Simulation summary

Calculations on a Mn dopant on a Hf site (Mn_Hf) in ZrHfO4 (space group No. 7) (polar orthorhombic phase, Hf and Zr in alternate (001) planes, charge +1, spin 2, about C1 symmetry, nucleus: O with 2 Hf at 2.01 to 2.23 Å and 1 Zr at 2.16 Å, 4.01 Å from the atom with the most spin) with HSE06 (remark: a state with opposed spins is lower; the ground state is unsure) yield an isotropic ¹⁷O hyperfine coupling a of -2.37 MHz, an axial ¹⁷O hyperfine coupling b (A∥ = a + 2b) of -2.23 MHz, a quadrupole coupling eQVzz/h of ¹⁷O of 1.73 MHz, a field-gradient asymmetry η of 0.53, a net spin on the atom (in its Voronoi cell) of 0.047 electrons and a net s spin on the atom (in its PAW sphere) of 0.002 electrons.
Calculations on N vacancy close to the GaN(0001)/HfO2 interface (3.5 Å into the GaN from interface 2, the N face, (000-1), of GaN against HfO2, at a site bonded to 4 Ga, Fermi level at the VBM of GaN, against N2 molecules) with HSE06 (remark: one site in one model; not checked against measurements) yield a formation energy (charge +3) of -0.86 eV, a formation energy (charge +2) of 0.00 eV, a formation energy (charge +1) of 0.72 eV, a formation energy (charge 0) of 3.99 eV and a formation energy (charge -1) of 7.02 eV.